Task: estimate the DFT-HSE06 result for a (100)-oriented surface of IrSi (P2_1/c, monoclinic) (12.6 Å film) (remark: doubtful: it includes the strain energy of another functional's geometry).
Answer: surface energy 1.92 J/m2

Task: estimate the PET-OMat-S (machine-learned potential) result for the (100) surface of Ruddlesden-Popper Ba2SnO4 (I4/mmm) (10.4 Å film).
Answer: surface energy 0.81 J/m2

Q: What does DFT-HSE06 give for a (101)-oriented surface of CoNi5 (P4/mmm, tetragonal) (9.5 Å film) (remark: doubtful: it includes the strain energy of another functional's geometry)?
A: The surface energy is 1.49 J/m2.

Task: estimate the DFT-PBEsol result for a (001)-oriented surface of BaCl4Zn (Pbcn, orthorhombic) (6.8 Å film).
Answer: surface energy 0.16 J/m2

Task: estimate the MS-B86bl result for the (001) surface of Mg3PdZn (C2/m) (11.3 Å film) (remark: doubtful: it includes the strain energy of another functional's geometry).
Answer: surface energy 1.10 J/m2

Q: What does DFT-PBEsol give for a (100)-oriented surface of ordered In0.6Ga0.2Al0.2Sb (Imm2, orthorhombic) (6.8 Å film)?
A: The surface energy is 0.52 J/m2.

Q: What does DFT-HSE06 give for the (010) surface of Cu2SbTe3 (Cc) (22.0 Å film) (remark: doubtful: it includes the strain energy of another functional's geometry)?
A: The surface energy is 0.05 J/m2.

Task: estimate the BLYP result for a (100)-oriented surface of CoPtW2 (I4/mmm, tetragonal) (7.5 Å film) (remark: doubtful: it includes the strain energy of another functional's geometry).
Answer: surface energy 2.07 J/m2

Q: What does PET-OMAD-S (machine-learned potential) give for the (010) surface of ScNb2B4 (Immm) (5.0 Å film)?
A: The surface energy is 3.57 J/m2.

Q: What does DFT (LDA) give for a (101)-oriented surface of Al2BaSi2 (I4/mmm, tetragonal) (8.0 Å film) (remark: doubtful: it includes the strain energy of another functional's geometry)?
A: The surface energy is 0.88 J/m2.

Q: What does LAK give for a (010)-oriented surface of AtCaHO (C2/m, monoclinic) (10.4 Å film) (remark: doubtful: it includes the strain energy of another functional's geometry)?
A: The surface energy is 0.36 J/m2.

Q: What does HISS give for the (100) surface of Nb2Ti3C5 (C2/m) (8.9 Å film) (remark: doubtful: it includes the strain energy of another functional's geometry)?
A: The surface energy is 4.19 J/m2.

Q: What does DFT-PBEsol give for a (100)-oriented surface of CrFrK2O4 (I-42m, tetragonal) (15.9 Å film)?
A: The surface energy is 0.32 J/m2.

Q: What does DFT-HSE06 give for a (100)-oriented surface of SSn (I4/m, tetragonal) (5.5 Å film)?
A: The surface energy is 0.05 J/m2.

Q: What does DFT-PBEsol give for a (10-10)-oriented surface of C3NbTa2 (P-3m1, trigonal) (10.9 Å film)?
A: The surface energy is 3.70 J/m2.

Task: estimate the rVV10 result for the (10-10) surface of U2Co3Si (P63/mmc) (4.4 Å film) (remark: doubtful: it includes the strain energy of another functional's geometry).
Answer: surface energy 2.25 J/m2